Crystal	System	Method	Remark	Δγ<sub>GB</sub> (specific resistance change from the clean GB) [fΩ m²]	Specific resistance (resistance × area) [fΩ m²]	Average electron reflection coefficient [%]	Area-normalized Landauer conductance [×10¹⁵ S/m²]
Mo substituting for Cu at the Σ5 (310)[001] symmetric tilt grain boundary in θ-CuAl2	1.1 solute atoms per nm²	LAK + Landauer transport	the same calculation in r2SCAN missed its lab check on pure metals' clean boundaries; may include another fault beside the boundary; a lower, rearranged form isn't counted; may not be converged	0.327	0.851	43.6	0.5127
Mo impurity in a Σ7 [-111](321) symmetric tilt boundary of FCC Ir	substituting for Ir, 1.21 solute atoms per nm²	PBEsol + Landauer transport	the same calculation in r2SCAN missed its lab check on pure metals' clean boundaries; the solute hardly binds there; the solute's site lies off the boundary plane; may not be converged	0.065	0.788	61.4	0.7793
S substituting for Al at the Σ3 (112)[1-10] symmetric tilt grain boundary in L12 Al3Sc	0.61 solute atoms per nm²	LAK + Landauer transport	the same calculation in r2SCAN missed its lab check on pure metals' clean boundaries; may not be converged	0.050	1.82	50.5	0.2776
Ag at the (10-13)[1-210] symmetric tilt boundary in hexagonal close-packed Ru	substituting for Ru, 4.5 solute atoms per nm²	r2SCAN + Landauer transport	this method missed its lab check on pure metals' clean boundaries; may not be converged	0.2	0.519	47.7	0.9202
Mn at the Σ9 (114)[1-10] symmetric tilt grain boundary in fcc Cu	substituting for Cu, 0.92 solute atoms per nm²	r2SCAN + Landauer transport	this method missed its lab check on pure metals' clean boundaries; a lower structure may exist; what a magnetic solute adds depends strongly on the functional; may not be converged	0.025	0.143	13.9	0.9749
cobalt incorporated on the nickel sublattice at the Σ5 (210) symmetric tilt grain boundary about [001] in CsCl-type NiAl	1.36 solute atoms per nm²	LDA + Landauer transport	the same calculation in r2SCAN missed its lab check on pure metals' clean boundaries; the solute hardly binds there; the solute's site lies off the boundary plane; what a magnetic solute adds depends strongly on the functional; the functionals differ on the solute's moment; may not be converged; its magnetic state is unsure	0.065	0.838	46.2	0.5511
Ti segregated to the Σ3 (111)[1-10] symmetric tilt GB in body-centred cubic W	substituting for W, 1.44 solute atoms per nm²	r2SCAN + Landauer transport	this method missed its lab check on pure metals' clean boundaries; the solute hardly binds there; the solute's site lies off the boundary plane; the functionals differ widely on the added resistance; may not be converged	-0.060	1.41	54.4	0.3866
Cu-doped Σ3 (111)[1-10] coherent twin grain boundary of fcc Al	substituting for Al, 7.24 solute atoms per nm²	LAK + Landauer transport	the same calculation in r2SCAN missed its lab check on pure metals' clean boundaries; the solute hardly binds there; the solute's site lies off the boundary plane; may not be converged	0.102	0.236	24.5	1.034
Co substituting for Ni at the (101) twin boundary in MnP-type NiSi	0.99 solute atoms per nm²	LAK + Landauer transport	the same calculation in r2SCAN missed its lab check on pure metals' clean boundaries; a lower structure may exist; the solute hardly binds there; the solute's site lies off the boundary plane; may not be converged	0.18	1.94	54.5	0.2814
W-doped Σ3 (111)[1-10] coherent twin grain boundary of fcc Rh	substituting for Rh, 1.33 solute atoms per nm²	r2SCAN + Landauer transport	this method missed its lab check on pure metals' clean boundaries; may not be converged	0.0625	0.136	23.1	1.700
ruthenium impurity in the Σ = 5 (001) twist grain boundary of bcc molybdenum	substituting for Mo, 1.01 solute atoms per nm²	r2SCAN + Landauer transport	this method missed its lab check on pure metals' clean boundaries; may not be converged	0.030	1.15	58.7	0.5105
Mn_Co substitutional defect at the Σ9 (221)/[1-10] symmetric tilt GB in fluorite CoSi<sub>2</sub>	2.36 solute atoms per nm²	LDA + Landauer transport	the same calculation in r2SCAN missed its lab check on pure metals' clean boundaries; a lower, rearranged form isn't counted; what a magnetic solute adds depends strongly on the functional; the functionals differ on the solute's moment; may not be converged	-0.34	1.54	55.9	0.3634